{"formula": "tetragonal CoPd2Ti3", "sg": "P4/mmm", "xc": "EAM (force field)", "mean atomic volume [Å³/atom]": 15.8}
{"formula": "rhombohedral Co7Nb5Ta", "sg": "R3m", "case": "Sn_Nb center (site 5 of 5), doped with 20% tin", "xc": "rVV10", "electronic density of states near the Fermi level (within about 0.4 eV) [states/eV per atom]": 1.419, "electron spin polarization in an energy window around EF [%]": -14.39, "total spin moment per cell [μB]": 2.872, "maximum site-projected spin moment [μB]": 0.785}
{"formula": "tetragonal AuInLaZn2", "sg": "I-4m2", "case": "(100) facet, 4.4 Å thick", "xc": "r2SCAN meta-GGA", "average nearest-neighbour interatomic distance [angstrom]": 2.745, "height difference between the highest and lowest nuclei in the film [angstrom]": 3.054, "separation of the closest pair of atoms [angstrom]": 2.569}
{"formula": "monoclinic Mg3SeTe2", "sg": "Cc", "xc": "r2SCAN meta-GGA", "remark": "doubtful", "directional harmonic mean hole mass ⟨1/mh*⟩⁻¹ [m_0]": 0.647}
{"formula": "monoclinic PPt6Y2", "sg": "C2/m", "xc": "r2SCAN meta-GGA", "formation energy [eV per atom]": -1.07}
{"formula": "triclinic AsIn4N2P", "sg": "P1", "xc": "r2SCAN meta-GGA", "electronic density of states near the Fermi level (within about 0.4 eV) [states/eV per atom]": 0.118}
{"formula": "orthorhombic IrRh3", "sg": "Pmmm", "xc": "HSE06 hybrid DFT", "electronic density of states near the Fermi level (within about 0.4 eV) [states/eV per atom]": 0.892}
{"formula": "rhombohedral Mo2Nb3W2", "sg": "R-3m", "case": "(10-11) facet, 11.5 Å thick", "xc": "PET-OMAD-S (machine-learned potential)", "E_surf [J/m^2]": 3.24}
{"formula": "tetragonal BaCrS2", "sg": "P4/nmm", "case": "Cu_Cr center, 1 in every 8 substituted", "xc": "HSE06 hybrid DFT", "remark": "doubtful: it includes the strain energy of another functional's geometry", "substitution energy E_sub [eV]": 1.57}
{"formula": "BaScZn2", "sg": "P4/mmm", "case": "(110) surface, 10.0 Å film", "xc": "r2SCAN meta-GGA", "average nearest-neighbour interatomic distance [angstrom]": 2.911, "height difference between the highest and lowest nuclei in the film [angstrom]": 8.896, "separation of the closest pair of atoms [angstrom]": 2.650}
{"formula": "ZrIrSi", "sg": "Pnma", "case": "(100) surface, 13.0 Å film", "xc": "r2SCAN+SOC", "electronic density of states near the Fermi level (within about 0.2 eV) [states/eV per atom]": 0.608}
{"formula": "Ta3NbV", "sg": "C2/m", "case": "W substituting for Ta (next to 2 Nb, 8 Ta and 4 V), 16.7% W", "xc": "DFT (PBEsol)", "electronic density of states near the Fermi level (within about 0.4 eV) [states/eV per atom]": 1.278}